Relaxed structures from a DFT study of Rh on Nb's site at the 1/2⟨111⟩ edge dislocation in Nb (Im-3m)

They can include metastable forms and reference structures, such as a clean host or a free molecule. Learned potentials proposed many of the starting structures, and made any amorphous part.

The defect in the dipole's cell (Nb413Rh), relaxed in PBEsol with the first 230 atoms held:
414
Lattice="32.6508 0 0 0.5205 27.8185 -2.6723 0 0 8.0168" pbc="T T T"
Nb 3.41 17.716 -1.375
Nb 6.192 17.789 -1.361
Nb 11.879 22.409 -1.353
Nb 11.954 26.943 -1.353
Nb 9.033 27.004 -1.351
Nb 8.995 17.804 -1.336
Nb 11.789 17.762 -1.32
Nb 6.155 22.422 -1.344
Nb 9.017 22.437 -1.348
Nb 3.171 26.859 -1.346
Nb 6.121 26.969 -1.348
Nb 3.302 5.685 -0.053
Nb 6.39 5.885 -0.086
Nb 15.481 1.141 0.003
Nb 3.584 1.307 -0.032
Nb 12.477 1.31 0.004
Nb 6.557 1.438 -0.029
Nb 9.505 1.443 -0.002
Nb 21.5 5.403 -0.008
Nb 27.224 5.407 -0.016
Nb 18.624 5.462 0.002
Nb 30.104 5.469 -0.021
Nb 0.351 5.561 -0.037
Nb 15.724 5.557 0.021
Nb 12.765 5.692 0.037
Nb 21.573 10.046 -0.038
Nb 24.371 10.016 -0.019
Nb 27.172 10.042 0.006
Nb 18.805 10.137 -0.041
Nb 29.946 10.129 0.016
Nb 16.091 10.279 -0.03
Nb 32.67 10.267 0.012
Nb 2.693 10.448 0
Nb 13.425 10.468 -0.014
Nb 5.356 10.669 -0.003
Nb 10.761 10.688 -0.009
Nb 8.059 10.792 -0.005
Nb 2.559 15.285 -0.034
Nb 13.566 15.306 0.016
Nb 5.293 15.411 -0.029
Nb 10.831 15.423 0.014
Nb 8.061 15.461 -0.008
Nb 5.227 20.105 -0.019
Nb 8.063 20.132 -0.009
Nb 10.899 20.116 -0.001
Nb 13.72 20.061 -0.001
Nb 13.863 24.626 -0.031
Nb 5.172 24.683 -0.001
Nb 8.065 24.728 -0.011
Nb 10.952 24.707 -0.021
Nb 9.659 5.895 0.06
Nb 4.67 8.166 1.25
Nb 7.227 8.385 1.241
Nb 17.57 3.249 1.349
Nb 32.135 3.3 1.299
Nb 2.482 3.455 1.286
Nb 5.515 3.633 1.29
Nb 8.533 3.694 1.328
Nb 20.587 7.726 1.312
Nb 23.418 7.691 1.316
Nb 26.255 7.699 1.328
Nb 29.085 7.746 1.334
Nb 17.778 7.8 1.318
Nb 31.895 7.833 1.331
Nb 15.009 7.916 1.344
Nb 2.006 7.959 1.305
Nb 17.977 12.588 1.302
Nb 31.684 12.628 1.341
Nb 1.711 12.812 1.332
Nb 15.299 12.77 1.318
Nb 4.395 12.996 1.317
Nb 12.624 12.958 1.338
Nb 7.131 13.103 1.322
Nb 9.905 13.091 1.343
Nb 4.333 17.747 1.3
Nb 7.125 17.8 1.319
Nb 9.928 17.796 1.343
Nb 4.239 22.39 1.33
Nb 7.11 22.431 1.327
Nb 9.97 22.432 1.323
Nb 12.837 22.391 1.317
Nb 4.16 26.903 1.324
Nb 12.938 26.906 1.319
Nb 7.095 26.991 1.324
Nb 10.002 26.994 1.32
Nb 14.587 3.4 1.363
Nb 11.556 3.588 1.361
Nb 12.324 8.103 1.392
Nb 9.76 8.363 1.449
Nb 12.713 17.734 1.354
Nb 1.583 1.199 2.643
Nb 4.579 1.356 2.639
Nb 7.54 1.46 2.65
Nb 31.067 5.497 2.647
Nb 1.327 5.598 2.631
Nb 4.307 5.744 2.611
Nb 7.445 5.911 2.619
Nb 22.504 10.029 2.639
Nb 19.723 10.1 2.63
Nb 16.988 10.227 2.637
Nb 3.465 15.334 2.638
Nb 6.213 15.436 2.649
Nb 11.918 24.685 2.648
Nb 13.477 1.254 2.675
Nb 10.491 1.409 2.674
Nb 19.585 5.438 2.669
Nb 22.454 5.392 2.662
Nb 28.182 5.424 2.655
Nb 16.697 5.521 2.687
Nb 13.761 5.641 2.702
Nb 10.708 5.841 2.738
Nb 25.306 10.019 2.662
Nb 28.101 10.064 2.683
Nb 30.86 10.171 2.688
Nb 0.913 10.322 2.68
Nb 14.311 10.4 2.653
Nb 3.578 10.52 2.668
Nb 11.655 10.622 2.663
Nb 6.257 10.727 2.669
Nb 8.96 10.781 2.669
Nb 14.467 15.253 2.684
Nb 11.748 15.392 2.689
Nb 8.987 15.458 2.673
Nb 6.172 20.118 2.656
Nb 9.008 20.131 2.667
Nb 11.842 20.102 2.672
Nb 6.139 24.705 2.668
Nb 9.026 24.729 2.659
Nb 5.519 8.267 3.889
Nb 0.478 3.348 3.967
Nb 15.587 3.345 4.031
Nb 3.492 3.516 3.958
Nb 12.568 3.525 4.036
Nb 6.523 3.672 3.973
Nb 9.539 3.677 4.014
Nb 21.529 7.71 3.985
Nb 24.364 7.689 3.992
Nb 27.2 7.711 4.003
Nb 18.711 7.77 3.987
Nb 30.025 7.771 4.008
Nb 0.172 7.871 3.996
Nb 15.926 7.873 4.006
Nb 2.905 8.016 3.965
Nb 13.208 8.029 4.043
Nb 8.07 8.384 3.988
Nb 16.19 12.708 3.986
Nb 32.579 12.689 4.011
Nb 2.602 12.876 4
Nb 13.518 12.897 4.004
Nb 5.299 13.046 3.986
Nb 8.057 13.111 4.001
Nb 10.819 13.059 4.019
Nb 13.632 17.699 4.026
Nb 5.261 17.772 3.977
Nb 8.06 17.805 4
Nb 10.86 17.782 4.021
Nb 5.198 22.408 4.001
Nb 8.063 22.436 3.999
Nb 10.923 22.423 3.994
Nb 5.144 26.94 3.997
Nb 13.928 26.86 3.991
Nb 8.065 27.003 3.995
Nb 10.976 26.972 3.992
Nb 10.613 8.295 4.126
Nb 14.479 1.197 5.348
Nb 2.585 1.254 5.315
Nb 5.571 1.402 5.312
Nb 11.483 1.362 5.349
Nb 8.523 1.462 5.334
Nb 20.543 5.418 5.339
Nb 26.268 5.395 5.329
Nb 29.142 5.445 5.326
Nb 32.032 5.528 5.313
Nb 2.31 5.639 5.299
Nb 5.342 5.82 5.266
Nb 23.437 10.02 5.318
Nb 26.24 10.027 5.343
Nb 20.645 10.069 5.304
Nb 17.893 10.18 5.306
Nb 15.199 10.337 5.321
Nb 1.804 10.383 5.349
Nb 12.541 10.544 5.335
Nb 4.464 10.599 5.34
Nb 9.86 10.743 5.339
Nb 7.158 10.771 5.339
Nb 1.658 15.23 5.313
Nb 4.376 15.377 5.312
Nb 7.136 15.454 5.328
Nb 4.285 20.088 5.324
Nb 7.117 20.128 5.332
Nb 9.954 20.126 5.343
Nb 12.782 20.083 5.344
Nb 4.203 24.656 5.346
Nb 7.102 24.72 5.337
Nb 9.988 24.722 5.328
Nb 12.888 24.658 5.317
Nb 17.661 5.49 5.352
Nb 14.746 5.596 5.37
Nb 11.752 5.76 5.393
Nb 8.58 5.912 5.356
Nb 29.026 10.093 5.359
Nb 31.768 10.217 5.36
Nb 15.363 15.196 5.351
Nb 9.91 15.445 5.353
Nb 12.66 15.353 5.362
Nb 1.477 3.4 6.634
Nb 4.504 3.579 6.631
Nb 3.794 8.084 6.621
Nb 6.368 8.347 6.551
Nb 16.581 3.294 6.699
Nb 13.58 3.459 6.709
Nb 10.547 3.64 6.699
Nb 7.53 3.692 6.659
Nb 19.647 7.746 6.658
Nb 22.473 7.699 6.658
Nb 25.31 7.691 6.669
Nb 28.143 7.726 6.677
Nb 16.848 7.834 6.669
Nb 30.961 7.8 6.679
Nb 1.093 7.912 6.66
Nb 14.101 7.968 6.701
Nb 8.903 8.386 6.742
Nb 17.082 12.647 6.652
Nb 0.82 12.751 6.68
Nb 14.409 12.833 6.669
Nb 3.497 12.938 6.667
Nb 11.725 13.014 6.689
Nb 6.211 13.083 6.66
Nb 8.982 13.107 6.681
Nb 11.458 8.194 6.768
Nb 22.59 17.104 -1.359
Nb 27.975 17.188 -1.353
Nb 19.912 17.303 -1.357
Nb 30.642 17.413 -1.354
Nb 0.674 17.587 -1.37
Nb 23.773 21.955 -1.409
Nb 20.666 22.075 -1.416
Nb 17.68 22.238 -1.391
Nb 14.762 22.342 -1.368
Nb 20.927 26.482 -1.37
Nb 17.929 26.643 -1.366
Nb 14.926 26.808 -1.357
Nb 25.279 17.086 -1.346
Nb 17.248 17.503 -1.34
Nb 14.548 17.659 -1.322
Nb 30.074 22.16 -1.289
Nb 33.028 22.282 -1.319
Nb 3.276 22.369 -1.339
Nb 23.899 26.362 -1.348
Nb 26.839 26.41 -1.338
Nb 29.813 26.542 -1.327
Nb 32.821 26.705 -1.334
Nb 27 21.957 -1.248
Nb 21.844 19.533 -0.153
Nb 19.24 19.812 -0.065
Nb 22.856 24.16 -0.051
Nb 19.848 24.307 -0.062
Nb 16.831 24.492 -0.051
Nb 24.354 0.821 -0.011
Nb 21.441 0.861 -0.004
Nb 27.269 0.871 -0.017
Nb 18.483 0.977 -0.004
Nb 30.231 0.988 -0.018
Nb 0.58 1.144 -0.027
Nb 24.361 5.386 -0.013
Nb 24.379 14.735 -0.017
Nb 21.63 14.783 -0.032
Nb 27.13 14.773 -0.004
Nb 18.932 14.946 -0.02
Nb 29.838 14.919 -0.007
Nb 16.256 15.134 -0.001
Nb 32.519 15.109 -0.023
Nb 24.399 19.582 -0.011
Nb 29.537 19.775 0.048
Nb 32.259 19.936 0
Nb 2.403 20.043 -0.02
Nb 16.514 19.962 -0.022
Nb 25.866 24.114 0.018
Nb 28.884 24.258 0.036
Nb 31.916 24.446 0.027
Nb 2.245 24.589 0.01
Nb 26.955 19.492 0.116
Nb 21.739 21.975 1.223
Nb 20.501 3.142 1.341
Nb 23.395 3.097 1.329
Nb 26.284 3.11 1.317
Nb 29.19 3.184 1.308
Nb 20.694 12.444 1.296
Nb 23.452 12.375 1.311
Nb 26.217 12.385 1.331
Nb 28.97 12.472 1.346
Nb 23.493 17.095 1.311
Nb 26.176 17.114 1.326
Nb 20.799 17.219 1.321
Nb 28.867 17.257 1.319
Nb 18.137 17.442 1.326
Nb 31.536 17.474 1.314
Nb 1.58 17.635 1.298
Nb 15.455 17.611 1.347
Rh 24.897 22.034 1.325
Nb 18.657 22.189 1.27
Nb 1.351 22.316 1.346
Nb 15.724 22.313 1.295
Nb 24.873 26.34 1.326
Nb 21.931 26.409 1.314
Nb 27.817 26.425 1.337
Nb 18.94 26.578 1.308
Nb 30.81 26.592 1.341
Nb 1.17 26.758 1.332
Nb 15.928 26.753 1.313
Nb 28.018 22.007 1.415
Nb 31.077 22.201 1.369
Nb 22.704 19.452 2.528
Nb 22.542 14.753 2.644
Nb 19.826 14.883 2.646
Nb 0.762 15.169 2.645
Nb 20.136 19.742 2.584
Nb 17.434 19.919 2.638
Nb 23.885 24.099 2.627
Nb 20.866 24.238 2.608
Nb 17.829 24.434 2.615
Nb 14.845 24.586 2.635
Nb 22.418 0.829 2.668
Nb 25.327 0.824 2.655
Nb 19.475 0.926 2.67
Nb 28.253 0.898 2.657
Nb 31.228 1.037 2.653
Nb 16.485 1.082 2.673
Nb 25.314 5.388 2.657
Nb 25.297 14.737 2.659
Nb 28.039 14.81 2.671
Nb 30.733 14.983 2.659
Nb 17.148 15.073 2.666
Nb 25.251 19.58 2.684
Nb 30.44 19.837 2.7
Nb 0.535 19.975 2.663
Nb 14.655 20.034 2.666
Nb 3.343 20.069 2.652
Nb 26.894 24.175 2.7
Nb 29.902 24.328 2.706
Nb 32.911 24.501 2.693
Nb 3.225 24.626 2.678
Nb 27.818 19.57 2.782
Nb 22.757 21.931 3.892
Nb 19.662 22.143 3.927
Nb 21.468 3.118 4.008
Nb 24.356 3.088 3.996
Nb 27.246 3.126 3.985
Nb 18.554 3.205 4.017
Nb 30.163 3.214 3.979
Nb 21.61 12.41 3.971
Nb 24.373 12.368 3.99
Nb 27.138 12.404 4.01
Nb 18.879 12.535 3.97
Nb 29.88 12.517 4.018
Nb 24.39 17.075 3.986
Nb 27.076 17.133 3.997
Nb 21.694 17.153 3.992
Nb 29.755 17.34 3.998
Nb 19.026 17.378 3.994
Nb 32.428 17.533 3.982
Nb 16.355 17.561 4.012
Nb 2.49 17.68 3.97
Nb 32.049 22.247 4.03
Nb 2.312 22.344 4.012
Nb 16.7 22.277 3.959
Nb 13.799 22.369 3.984
Nb 22.907 26.398 3.989
Nb 25.845 26.366 4
Nb 19.937 26.527 3.977
Nb 28.821 26.498 4.021
Nb 16.929 26.697 3.981
Nb 31.821 26.653 4.014
Nb 2.172 26.809 4.002
Nb 26.009 21.958 4.057
Nb 29.078 22.099 4.053
Nb 23.569 19.463 5.24
Nb 21.003 19.664 5.221
Nb 23.382 0.82 5.34
Nb 26.291 0.836 5.328
Nb 20.459 0.886 5.339
Nb 29.237 0.938 5.326
Nb 17.485 1.027 5.341
Nb 32.229 1.088 5.32
Nb 23.407 5.387 5.333
Nb 23.46 14.733 5.324
Nb 26.215 14.746 5.334
Nb 20.725 14.825 5.312
Nb 28.942 14.857 5.342
Nb 18.04 15.012 5.332
Nb 31.625 15.049 5.325
Nb 18.344 19.872 5.294
Nb 1.465 20.013 5.329
Nb 15.588 20.002 5.331
Nb 24.874 24.126 5.331
Nb 21.875 24.193 5.282
Nb 18.84 24.379 5.283
Nb 15.837 24.541 5.301
Nb 26.082 19.48 5.437
Nb 28.656 19.705 5.421
Nb 31.34 19.893 5.359
Nb 27.875 24.212 5.382
Nb 30.907 24.396 5.377
Nb 1.254 24.546 5.359
Nb 31.147 3.255 6.646
Nb 22.53 12.388 6.649
Nb 19.783 12.485 6.641
Nb 22.43 3.105 6.676
Nb 25.318 3.099 6.663
Nb 19.527 3.176 6.687
Nb 28.214 3.151 6.653
Nb 25.298 12.372 6.669
Nb 28.057 12.433 6.687
Nb 30.783 12.571 6.689

The defect in the dipole's cell (Nb413Rh), relaxed in PBEsol with the first 230 atoms held:
414
Lattice="32.6508 0 0 0.5205 27.8185 -2.6723 0 0 8.0168" pbc="T T T"
Nb 25.284 17.039 -1.354
Nb 22.582 17.095 -1.353
Nb 23.793 21.912 -1.389
Nb 20.648 22.086 -1.402
Nb 17.668 22.239 -1.383
Nb 23.89 26.363 -1.35
Nb 20.927 26.477 -1.362
Nb 17.927 26.644 -1.361
Nb 14.924 26.809 -1.356
Nb 19.906 17.304 -1.349
Nb 17.246 17.505 -1.334
Nb 26.84 26.405 -1.327
Nb 3.302 5.685 -0.053
Nb 6.39 5.885 -0.086
Nb 21.847 19.557 -0.133
Nb 19.237 19.814 -0.052
Nb 19.835 24.319 -0.05
Nb 24.354 0.816 -0.009
Nb 21.44 0.858 -0.006
Nb 27.271 0.87 -0.011
Nb 18.482 0.978 -0.004
Nb 15.481 1.141 0.003
Nb 12.477 1.31 0.004
Nb 21.5 5.403 -0.008
Nb 24.36 5.384 -0.013
Nb 27.224 5.407 -0.016
Nb 18.624 5.462 0.002
Nb 30.104 5.469 -0.021
Nb 0.351 5.561 -0.037
Nb 15.724 5.557 0.021
Nb 12.765 5.692 0.037
Nb 21.573 10.046 -0.038
Nb 24.371 10.016 -0.019
Nb 27.172 10.042 0.006
Nb 18.805 10.137 -0.041
Nb 29.946 10.129 0.016
Nb 16.091 10.279 -0.03
Nb 13.425 10.468 -0.014
Nb 24.377 14.71 -0.019
Nb 21.621 14.776 -0.034
Nb 27.14 14.761 -0.001
Nb 18.927 14.946 -0.017
Nb 16.256 15.135 0.001
Nb 24.396 19.438 -0.031
Nb 25.882 24.14 0.009
Nb 22.866 24.154 -0.032
Nb 16.822 24.494 -0.044
Nb 9.659 5.895 0.06
Nb 4.67 8.166 1.25
Nb 7.227 8.385 1.241
Nb 20.5 3.145 1.339
Nb 23.394 3.094 1.328
Nb 26.281 3.11 1.319
Nb 17.57 3.249 1.349
Nb 29.187 3.184 1.31
Nb 32.135 3.3 1.299
Nb 2.482 3.455 1.286
Nb 5.515 3.633 1.29
Nb 8.533 3.694 1.328
Nb 20.587 7.726 1.312
Nb 23.418 7.691 1.316
Nb 26.255 7.699 1.328
Nb 29.085 7.746 1.334
Nb 17.778 7.8 1.318
Nb 31.895 7.833 1.331
Nb 15.009 7.916 1.344
Nb 2.006 7.959 1.305
Nb 20.691 12.442 1.295
Nb 23.449 12.367 1.309
Nb 26.223 12.377 1.333
Nb 28.975 12.471 1.346
Nb 17.977 12.588 1.302
Nb 15.299 12.77 1.318
Nb 23.482 17.05 1.316
Nb 26.185 17.077 1.317
Nb 20.791 17.225 1.321
Nb 18.135 17.444 1.333
Nb 24.929 21.908 1.348
Nb 21.684 22.006 1.252
Nb 18.651 22.197 1.285
Nb 21.92 26.427 1.311
Nb 24.873 26.358 1.333
Nb 27.831 26.449 1.347
Nb 18.929 26.586 1.311
Nb 15.924 26.755 1.314
Nb 14.587 3.4 1.363
Nb 11.556 3.588 1.361
Nb 12.324 8.103 1.392
Nb 9.76 8.363 1.449
Nb 22.695 19.476 2.53
Nb 31.067 5.497 2.647
Nb 1.327 5.598 2.631
Nb 4.307 5.744 2.611
Nb 7.445 5.911 2.619
Nb 22.504 10.029 2.639
Nb 19.723 10.1 2.63
Nb 16.988 10.227 2.637
Nb 22.532 14.739 2.639
Nb 19.82 14.884 2.649
Nb 20.125 19.745 2.602
Nb 17.428 19.921 2.644
Nb 20.848 24.253 2.623
Nb 17.82 24.44 2.623
Nb 22.415 0.834 2.666
Nb 25.322 0.824 2.663
Nb 19.474 0.93 2.667
Nb 28.252 0.904 2.662
Nb 16.484 1.085 2.673
Nb 13.477 1.254 2.675
Nb 19.585 5.438 2.669
Nb 22.454 5.392 2.662
Nb 25.314 5.388 2.658
Nb 28.182 5.424 2.655
Nb 16.697 5.521 2.687
Nb 13.761 5.641 2.702
Nb 10.708 5.841 2.738
Nb 25.306 10.019 2.662
Nb 28.101 10.064 2.683
Nb 30.86 10.171 2.688
Nb 14.311 10.4 2.653
Nb 11.655 10.622 2.663
Nb 25.303 14.714 2.66
Nb 17.146 15.073 2.667
Nb 25.23 19.433 2.723
Nb 23.873 24.131 2.653
Nb 26.89 24.174 2.693
Nb 5.519 8.267 3.889
Nb 22.733 21.94 3.919
Nb 21.468 3.121 4.008
Nb 24.356 3.092 3.997
Nb 27.246 3.13 3.988
Nb 18.552 3.208 4.018
Nb 30.165 3.218 3.98
Nb 0.478 3.348 3.967
Nb 15.587 3.345 4.031
Nb 12.568 3.525 4.036
Nb 6.523 3.672 3.973
Nb 9.539 3.677 4.014
Nb 21.529 7.71 3.985
Nb 24.364 7.689 3.992
Nb 27.2 7.711 4.003
Nb 18.711 7.77 3.987
Nb 30.025 7.771 4.008
Nb 0.172 7.871 3.996
Nb 15.926 7.873 4.006
Nb 2.905 8.016 3.965
Nb 13.208 8.029 4.043
Nb 8.07 8.384 3.988
Nb 21.606 12.408 3.969
Nb 24.373 12.36 3.989
Nb 27.144 12.4 4.012
Nb 18.876 12.534 3.97
Nb 16.19 12.708 3.986
Nb 24.383 17.029 3.989
Nb 21.682 17.154 3.994
Nb 19.022 17.378 4
Nb 16.354 17.561 4.016
Nb 19.643 22.148 3.95
Nb 16.693 22.278 3.967
Nb 22.907 26.388 3.986
Nb 25.856 26.374 4.014
Nb 19.931 26.53 3.982
Nb 16.925 26.699 3.984
Nb 10.613 8.295 4.126
Nb 26.003 21.923 4.066
Nb 23.555 19.439 5.239
Nb 20.999 19.66 5.246
Nb 23.385 0.819 5.338
Nb 26.294 0.843 5.334
Nb 20.46 0.89 5.339
Nb 29.24 0.946 5.333
Nb 17.484 1.03 5.343
Nb 14.479 1.197 5.348
Nb 20.543 5.418 5.339
Nb 23.407 5.386 5.333
Nb 26.268 5.395 5.329
Nb 29.142 5.445 5.326
Nb 32.032 5.528 5.313
Nb 2.31 5.639 5.299
Nb 5.342 5.82 5.266
Nb 23.437 10.02 5.318
Nb 26.24 10.027 5.343
Nb 20.645 10.069 5.304
Nb 17.893 10.18 5.306
Nb 15.199 10.337 5.321
Nb 12.541 10.544 5.335
Nb 23.452 14.719 5.317
Nb 26.226 14.729 5.34
Nb 20.717 14.826 5.315
Nb 18.036 15.011 5.334
Nb 18.34 19.873 5.304
Nb 24.876 24.126 5.34
Nb 21.859 24.197 5.301
Nb 18.825 24.383 5.294
Nb 15.83 24.543 5.306
Nb 17.661 5.49 5.352
Nb 14.746 5.596 5.37
Nb 11.752 5.76 5.393
Nb 8.58 5.912 5.356
Nb 29.026 10.093 5.359
Nb 31.768 10.217 5.36
Nb 26.088 19.455 5.444
Nb 31.147 3.257 6.648
Nb 1.477 3.4 6.634
Nb 3.794 8.084 6.621
Nb 6.368 8.347 6.551
Nb 22.526 12.383 6.646
Nb 19.78 12.485 6.64
Nb 22.432 3.104 6.676
Nb 25.318 3.097 6.667
Nb 19.529 3.174 6.687
Nb 28.215 3.155 6.657
Nb 16.581 3.294 6.699
Nb 13.58 3.459 6.709
Nb 10.547 3.64 6.699
Nb 7.53 3.692 6.659
Nb 19.647 7.746 6.658
Nb 22.473 7.699 6.658
Nb 25.31 7.691 6.669
Nb 28.143 7.726 6.677
Nb 16.848 7.834 6.669
Nb 30.961 7.8 6.679
Nb 1.093 7.912 6.66
Nb 14.101 7.968 6.701
Nb 8.903 8.386 6.742
Nb 25.299 12.364 6.67
Nb 28.062 12.431 6.688
Nb 17.082 12.647 6.652
Nb 14.409 12.833 6.669
Nb 11.458 8.194 6.768
Nb 27.981 17.199 -1.357
Nb 30.642 17.42 -1.367
Nb 0.685 17.596 -1.374
Nb 3.419 17.726 -1.372
Nb 14.756 22.343 -1.364
Nb 11.872 22.406 -1.351
Nb 11.95 26.94 -1.353
Nb 6.121 26.963 -1.351
Nb 9.027 26.997 -1.351
Nb 14.546 17.659 -1.32
Nb 6.182 17.811 -1.347
Nb 8.984 17.809 -1.333
Nb 11.788 17.766 -1.318
Nb 27.054 21.978 -1.278
Nb 30.111 22.168 -1.315
Nb 3.293 22.347 -1.34
Nb 33.056 22.271 -1.326
Nb 6.145 22.389 -1.331
Nb 9.001 22.425 -1.345
Nb 29.827 26.547 -1.328
Nb 32.834 26.706 -1.334
Nb 3.176 26.852 -1.346
Nb 30.234 0.992 -0.014
Nb 0.584 1.144 -0.025
Nb 3.586 1.306 -0.03
Nb 6.558 1.436 -0.031
Nb 9.504 1.443 -0.003
Nb 32.671 10.27 0.012
Nb 2.695 10.452 0.001
Nb 5.356 10.674 -0.003
Nb 10.759 10.691 -0.009
Nb 8.057 10.795 -0.005
Nb 29.844 14.926 -0.015
Nb 32.522 15.12 -0.028
Nb 2.565 15.301 -0.033
Nb 13.564 15.309 0.016
Nb 5.293 15.425 -0.027
Nb 10.825 15.431 0.016
Nb 8.052 15.476 -0.008
Nb 29.542 19.787 0.021
Nb 32.263 19.933 -0.013
Nb 2.433 20.032 -0.024
Nb 16.509 19.963 -0.017
Rh 5.229 20.095 -0.02
Nb 8.038 20.125 -0.008
Nb 10.899 20.115 0.002
Nb 13.717 20.063 0
Nb 28.918 24.283 0.028
Nb 31.944 24.449 0.021
Nb 2.266 24.574 0.006
Nb 13.857 24.625 -0.031
Nb 5.171 24.664 -0.002
Nb 8.048 24.709 -0.011
Nb 10.939 24.7 -0.021
Nb 26.941 19.525 0.102
Nb 31.685 12.632 1.34
Nb 1.713 12.82 1.331
Nb 4.395 13.005 1.318
Nb 12.623 12.961 1.338
Nb 7.13 13.111 1.321
Nb 9.903 13.094 1.342
Nb 28.869 17.277 1.316
Nb 31.53 17.484 1.301
Nb 1.589 17.64 1.293
Nb 15.454 17.613 1.349
Nb 4.344 17.767 1.289
Nb 7.117 17.81 1.318
Nb 9.915 17.803 1.343
Nb 1.371 22.302 1.336
Nb 15.721 22.313 1.302
Nb 4.25 22.359 1.315
Nb 7.097 22.413 1.325
Nb 9.952 22.422 1.323
Nb 12.828 22.392 1.32
Nb 30.829 26.601 1.342
Nb 1.184 26.757 1.333
Nb 4.162 26.899 1.326
Nb 12.933 26.903 1.318
Nb 7.091 26.983 1.321
Nb 9.997 26.989 1.318
Nb 12.71 17.736 1.357
Nb 28.098 22.056 1.376
Nb 31.098 22.207 1.355
Nb 1.585 1.196 2.644
Nb 4.58 1.353 2.639
Nb 7.538 1.457 2.649
Nb 0.762 15.18 2.641
Nb 3.464 15.342 2.644
Nb 6.209 15.452 2.646
Nb 0.553 19.971 2.645
Nb 3.352 20.059 2.633
Nb 6.158 20.112 2.638
Nb 14.838 24.587 2.638
Nb 11.91 24.683 2.65
Nb 31.233 1.038 2.653
Nb 10.488 1.405 2.675
Nb 0.914 10.324 2.68
Nb 3.578 10.526 2.669
Nb 6.256 10.73 2.668
Nb 8.959 10.784 2.668
Nb 28.048 14.808 2.669
Nb 30.736 14.992 2.652
Nb 14.464 15.255 2.684
Nb 11.744 15.397 2.691
Nb 8.988 15.459 2.678
Nb 27.785 19.627 2.744
Nb 30.439 19.847 2.682
Nb 14.65 20.035 2.671
Nb 9.001 20.128 2.656
Nb 11.837 20.103 2.674
Nb 29.931 24.345 2.699
Nb 32.939 24.501 2.687
Nb 3.235 24.621 2.679
Nb 6.132 24.687 2.662
Nb 9.021 24.731 2.665
Nb 3.492 3.516 3.958
Nb 29.884 12.52 4.018
Nb 32.58 12.693 4.01
Nb 2.603 12.883 3.999
Nb 13.517 12.899 4.004
Nb 5.299 13.055 3.987
Nb 8.056 13.117 4.001
Nb 10.817 13.062 4.019
Nb 27.089 17.133 3.986
Nb 29.756 17.354 3.984
Nb 32.431 17.543 3.971
Nb 2.505 17.693 3.967
Nb 13.629 17.702 4.028
Nb 5.261 17.781 3.977
Nb 8.044 17.819 4.003
Nb 10.85 17.788 4.023
Nb 29.115 22.119 4.037
Nb 32.083 22.243 4.022
Nb 2.339 22.328 4.003
Nb 5.197 22.389 4
Nb 8.041 22.42 4.001
Nb 10.908 22.419 3.995
Nb 13.791 22.369 3.988
Nb 28.827 26.497 4.018
Nb 31.83 26.656 4.012
Nb 2.182 26.809 4.002
Nb 5.144 26.935 3.996
Nb 13.925 26.859 3.991
Nb 8.059 26.999 3.994
Nb 10.971 26.97 3.992
Nb 32.232 1.094 5.322
Nb 2.586 1.252 5.316
Nb 5.571 1.401 5.31
Nb 11.481 1.361 5.347
Nb 8.521 1.46 5.332
Nb 1.805 10.385 5.349
Nb 4.465 10.602 5.341
Nb 9.859 10.744 5.339
Nb 7.157 10.776 5.338
Nb 28.949 14.864 5.335
Nb 31.628 15.056 5.32
Nb 1.655 15.235 5.308
Nb 4.381 15.394 5.317
Nb 7.138 15.46 5.325
Nb 31.348 19.895 5.342
Nb 1.479 20.004 5.334
Nb 15.584 20.002 5.336
Nb 4.298 20.081 5.338
Nb 7.108 20.121 5.346
Nb 12.776 20.085 5.345
Nb 1.27 24.552 5.35
Nb 7.095 24.712 5.333
Nb 9.977 24.717 5.328
Nb 12.881 24.656 5.318
Nb 15.362 15.197 5.351
Nb 12.656 15.357 5.363
Nb 9.907 15.451 5.355
Nb 28.656 19.715 5.385
Nb 9.937 20.124 5.351
Nb 27.905 24.223 5.37
Nb 30.938 24.401 5.368
Nb 4.207 24.639 5.351
Nb 4.505 3.579 6.63
Nb 30.787 12.574 6.689
Nb 0.821 12.754 6.68
Nb 3.498 12.948 6.667
Nb 11.723 13.016 6.689
Nb 6.212 13.091 6.66
Nb 8.98 13.114 6.681
